Calculated properties

zircon-type HfSiO4, titanium–hydrogen complex (Ti_Hf–H_i), charge 0, spin 1/2, about C1 symmetry, nucleus: O with 1 Si at 1.62 Å, 1 Ti at 2.14 Å and 1 Hf at 2.23 Å, 2.14 Å from the atom with the most spin
functional: DD-PBE0 on HSE06 geometries
a_iso(¹⁷O): 3.81 MHz
anisotropic ¹⁷O hyperfine coupling constant b (A∥ = a + 2b): -1.74 MHz
net unpaired spin inside the atomic Voronoi polyhedron: 0.015 electrons

monoclinic HfO2 [P2_1/c], iridium interstitial (Ir_i), charge +2, spin 1/2, about Ci symmetry, nucleus: O with 3 Hf at 2.04 to 2.12 Å, 4.99 Å from the atom with the most spin, mean of 2 alike
functional: HSE06
a_iso(¹⁷O): -1.20 MHz
anisotropic ¹⁷O hyperfine coupling constant b (A∥ = a + 2b): -0.68 MHz
quadrupolar coupling constant χ of oxygen-17: -0.80 MHz
asymmetry of the EFG tensor: 0.76
net unpaired spin inside the atomic Voronoi polyhedron: 0.004 electrons
PAW-sphere p spin population of the atom: 0.003 electrons

alpha-Al2O3 [R-3c], Ga on Al's site next to a vacancy of O, charge +1, spin 1/2, about C1 symmetry, nucleus: O with 3 Al at 1.86 to 1.97 Å and 1 Ga at 1.90 Å, 1.9 Å from the atom with the most spin
functional: PBEsol on HSE06 geometries
remark: this charge is never the stable one
a_iso(¹⁷O): -18.4 MHz
anisotropic ¹⁷O hyperfine coupling constant b (A∥ = a + 2b): -6.23 MHz
net unpaired spin inside the atomic Voronoi polyhedron: 0.039 electrons

rutile SnO2, osmium on the tin site (OsSn), charge +3, spin 1/2, about D2h symmetry, nucleus: O with 3 Sn at 2.04 to 2.12 Å, 3.76 Å from the atom with the most spin, mean of 4 alike
functional: DD-PBE0 on HSE06 geometries
a_iso(¹⁷O): -8.70 MHz
anisotropic ¹⁷O hyperfine coupling constant b (A∥ = a + 2b): -3.33 MHz
quadrupolar coupling constant χ of oxygen-17: 7.09 MHz
net unpaired spin inside the atomic Voronoi polyhedron: 0.019 electrons

monoclinic ZrO2 [P2_1/c], palladium on the zirconium site (PdZr), charge +1, spin 1/2, about C1 symmetry, nucleus: O with 1 Pd at 2.00 Å and 2 Zr at 2.36 to 2.39 Å, with the most spin
functional: PBEsol on HSE06 geometries
remark: a lower, rearranged state exists
a_iso(¹⁷O): -24.1 MHz
anisotropic ¹⁷O hyperfine coupling constant b (A∥ = a + 2b): -83.6 MHz
quadrupolar coupling constant χ of oxygen-17: -5.77 MHz
net unpaired spin inside the atomic Voronoi polyhedron: 0.581 electrons

B1 MgO, osmium on the magnesium site (OsMg), charge +1, spin 1/2, about D4h symmetry, nucleus: O with 1 Os at 2.07 Å and 5 Mg at 2.13 to 2.16 Å, 2.07 Å from the atom with the most spin, mean of 4 alike
functional: HSE06
a_iso(¹⁷O): -2.85 MHz
anisotropic ¹⁷O hyperfine coupling constant b (A∥ = a + 2b): -8.74 MHz
quadrupolar coupling constant χ of oxygen-17: -3.88 MHz
asymmetry of the EFG tensor: 0.50
net unpaired spin inside the atomic Voronoi polyhedron: 0.053 electrons
PAW-sphere p spin population of the atom: 0.030 electrons

ordered Hf0.5Zr0.5O2 [Pc], lanthanum–tungsten complex (LaZr–WHf), polar orthorhombic phase, Hf and Zr in alternate (001) planes, charge 0, spin 1/2, about C1 symmetry, nucleus: O with 1 W at 1.94 Å, 1 Zr at 2.24 Å and 1 Hf at 2.25 Å, 1.94 Å from the atom with the most spin
functional: r2SCAN on HSE06 geometries
remark: in a test radical the isotropic part was over 25% off the all-electron value
a_iso(¹⁷O): -5.12 MHz
anisotropic ¹⁷O hyperfine coupling constant b (A∥ = a + 2b): -8.81 MHz

rutile TiO2 [P4_2/mnm], rhodium on the titanium site (RhTi), charge +2, spin 3/2, about C2 symmetry, nucleus: O with 1 Rh at 1.95 Å and 2 Ti at 1.96 to 1.99 Å, 1.95 Å from the atom with the most spin, mean of 2 alike
functional: HSE06
remark: the ground state is unsure
a_iso(¹⁷O): -2.25 MHz
anisotropic ¹⁷O hyperfine coupling constant b (A∥ = a + 2b): 3.67 MHz
quadrupolar coupling constant χ of oxygen-17: -4.46 MHz
asymmetry of the EFG tensor: 0.63
net unpaired spin inside the atomic Voronoi polyhedron: 0.104 electrons
integrated s spin density inside the atomic PAW sphere: 0.001 electrons

rutile GeO2 [P4_2/mnm], iridium on the germanium site (IrGe), charge +1, spin 1, about D2h symmetry, nucleus: O with 3 Ge at 1.88 to 1.92 Å, 3.46 Å from the atom with the most spin, mean of 4 alike
functional: r2SCAN on HSE06 geometries
remark: in a test radical the isotropic part was over 25% off the all-electron value
a_iso(¹⁷O): -2.21 MHz
anisotropic ¹⁷O hyperfine coupling constant b (A∥ = a + 2b): -0.48 MHz

A-type La2O3, yttrium–oxygen complex (Y_La–O_i), charge -1, spin 1/2, about Cs symmetry, nucleus: O with 1 O at 2.09 Å, 1 Y at 2.17 Å and 2 La at 2.39 Å, part of the defect and with the most spin
functional: PBEsol on HSE06 geometries
remark: this charge is never the stable one
a_iso(¹⁷O): -67.0 MHz
anisotropic ¹⁷O hyperfine coupling constant b (A∥ = a + 2b): -74.4 MHz
quadrupolar coupling constant χ of oxygen-17: -7.67 MHz
net unpaired spin inside the atomic Voronoi polyhedron: 0.487 electrons

beta-Ga2O3, rhenium on the gallium site (ReGa), charge +1, spin 3/2, on the Ga site with 6 O at a mean 2.00 Å, about Cs symmetry, nucleus: O with 2 Ga at 1.85 Å and 1 Re at 2.00 Å, 2.0 Å from the atom with the most spin
functional: HSE06
a_iso(¹⁷O): -0.34 MHz
anisotropic ¹⁷O hyperfine coupling constant b (A∥ = a + 2b): -3.05 MHz
quadrupolar coupling constant χ of oxygen-17: 6.34 MHz
asymmetry of the EFG tensor: 0.09
net unpaired spin inside the atomic Voronoi polyhedron: 0.116 electrons
PAW-sphere p spin population of the atom: 0.051 electrons

cubic Y2O3 [Ia-3], iron on the yttrium site (FeY), charge +2, spin 3/2, on the Y site with 6 O at a mean 2.28 Å, about S6 symmetry, nucleus: O with 1 Fe at 1.94 Å and 3 Y at 2.39 to 2.42 Å, 1.94 Å from the atom with the most spin, mean of 6 alike
functional: r2SCAN on HSE06 geometries
remark: in a test radical the isotropic part was over 25% off the all-electron value
a_iso(¹⁷O): -4.21 MHz
anisotropic ¹⁷O hyperfine coupling constant b (A∥ = a + 2b): 5.23 MHz